compound; symmetry; case; functional; E_f [eV]
Sb2AsS2; C2/m; neutral Sb vacancy (5-fold site), 30-atom cell, from the pure elements; PBE+D3(BJ); 2.5
Ga1 O4 Sc1 Zn1; R3m; neutral missing oxygen atom (next to 1 Ga and 3 Sc), 28-atom supercell, referenced to the pure elements; DFT (LDA); 5.7